Computed values

cubic PdAl2F6 (Fm-3m, No. 225) / r2SCAN / directional harmonic mean hole mass ⟨1/mh*⟩⁻¹: 1.748 mₑ
rhombohedral Cs2K2CdP2 (R-3m, No. 166) / SCAN+rVV10 / directional harmonic mean hole mass ⟨1/mh*⟩⁻¹: 1.446 mₑ
cubic Cs2RbIrH6 (Fm-3m, No. 225) / r2SCAN (remark: doubtful) / directional harmonic mean hole mass ⟨1/mh*⟩⁻¹: 8.302 mₑ
rhombohedral K3RbBeSb2 (R3m, No. 160) / mTASK (remark: doubtful) / directional harmonic mean hole mass ⟨1/mh*⟩⁻¹: 3.479 mₑ
Cu2Bi2O2SSe (P4mm) / r²SCAN+D4 / directional harmonic mean hole mass ⟨1/mh*⟩⁻¹: 0.657 mₑ
RbIF6 (R-3) / PBEsol+D3(BJ) (remark: doubtful) / directional harmonic mean hole mass ⟨1/mh*⟩⁻¹: 6.268 mₑ
cubic NbOsBi (F-43m, No. 216) / r2SCAN / directional harmonic mean hole mass ⟨1/mh*⟩⁻¹: 0.512 mₑ
rhombohedral In3AlS6 (R3, No. 146) / MS-PBEl / directional harmonic mean hole mass ⟨1/mh*⟩⁻¹: 0.718 mₑ
monoclinic Zn2Sn2S3Se (Cm, No. 8) / PBEsol (remark: doubtful) / directional harmonic mean hole mass ⟨1/mh*⟩⁻¹: 0.581 mₑ
rhombohedral Pb2CdSnSe4 (R-3m, No. 166) / r2SCAN / directional harmonic mean hole mass ⟨1/mh*⟩⁻¹: 0.266 mₑ
rhombohedral CaBiO3 (R3, No. 146) / MGGAC / directional harmonic mean hole mass ⟨1/mh*⟩⁻¹: 2.100 mₑ
SbScF6 (R-3) / PBEsol (remark: doubtful) / directional harmonic mean hole mass ⟨1/mh*⟩⁻¹: 0.831 mₑ